Computed values

## an extra Ge atom in amorphous Mo2C, relaxed from the largest voids, mean over sites
PBEsol on r2SCAN geometries results
remark: the same calculation in r2SCAN missed its lab check; a learned potential made the glass; some hops end in hardly any well; some hops don't start from their lowest state; single hops understate the barrier to diffusion
lowest barrier for a single hop: 1.86 eV
solution energy at the saddle point of the lowest-barrier hop, relative to bulk Ge: 2.79 eV

## single interstitial V atom in a-W2C, relaxation started from the biggest holes in the network, averaged over sites
PBEsol on r2SCAN geometries results
remark: the same calculation in r2SCAN missed its lab check; a learned potential made the glass; the glass settled further at some sites; single hops understate the barrier to diffusion
lowest barrier for a single hop: 1.87 eV
solution energy at the saddle point of the lowest-barrier hop, relative to bulk V: 1.31 eV

## amorphous TiB2 with one added Li atom, relaxation started from the biggest holes in the network, averaged over sites
r2SCAN meta-GGA results
remark: this method missed its lab check; a learned potential made the glass; the glass settled further at some sites; some hops end in hardly any well; single hops understate the barrier to diffusion
lowest barrier for a single hop: 2.01 eV
solution energy at the saddle point of the lowest-barrier hop, relative to bulk Li: 1.72 eV

## an extra Au atom in amorphous Zr41Si11N48, relaxed from the largest voids, mean over sites
PBEsol on r2SCAN geometries results
remark: the same calculation in r2SCAN missed its lab check; a learned potential made the glass; single hops understate the barrier to diffusion
lowest barrier for a single hop: 0.90 eV
solution energy at the saddle point of the lowest-barrier hop, relative to bulk Au: 1.21 eV